| crystal | symmetry | method | bulk modulus K [GPa] | measured |
|---|---|---|---|---|
| Sr16Co7MnTe8O48 | P-1 | r2SCAN+U | 138 | - |
| raspite-type lead(II) tungstate | - | r²SCAN | 58 | PbWO4 (scheelite, I41/a): bulk modulus 64 GPa (298 K, isothermal, K' fixed at 4, high-pressure X-ray diffraction) |
| C2F6 | C2/m | r2SCAN+rVV10 | 12 | - |
| Al11O15N | P1 | r2SCAN+rVV10 | 223 | - |